crystal	symmetry	theory	result
Sr2ZrPbO6	Pm, no. 6	SevenNet-0 (machine-learned potential)	formation energy -2.45 eV/atom
YAuSe2	C2/m, no. 12	HSE06 hybrid DFT	transverse speed of sound in a polycrystal 1.299 km/s; elastic Debye temperature 140.1 K